{"compound": "AuFrSiS₃", "space_group": "C2/m, No. 12", "method": "r²SCAN+rVV10", "Fr RMS displacement per axis at 0 K [Å]": 0.047, "Au RMS displacement per axis at 0 K [Å]": 0.043, "Si RMS displacement per axis at 0 K [Å]": 0.053, "S RMS displacement per axis at 0 K [Å]": 0.058}
{"compound": "K3ReO2(CN)4", "space_group": "P-1", "method": "r2SCAN meta-GGA", "K RMS displacement per axis at 0 K [Å]": 0.068, "Re RMS displacement per axis at 0 K [Å]": 0.039, "C RMS displacement per axis at 0 K [Å]": 0.069, "O RMS displacement per axis at 0 K [Å]": 0.070, "N RMS displacement per axis at 0 K [Å]": 0.085}
{"compound": "GaMnCu₂S₄", "space_group": "I-42m, No. 121", "method": "r2SCAN meta-GGA", "Cu RMS displacement per axis at 0 K [Å]": 0.051, "Mn RMS displacement per axis at 0 K [Å]": 0.049, "Ga RMS displacement per axis at 0 K [Å]": 0.044, "S RMS displacement per axis at 0 K [Å]": 0.051}
{"compound": "CdGe2O5", "space_group": "P-1", "method": "r2SCAN meta-GGA", "Cd RMS displacement per axis at 0 K [Å]": 0.039, "Ge RMS displacement per axis at 0 K [Å]": 0.033, "O RMS displacement per axis at 0 K [Å]": 0.055}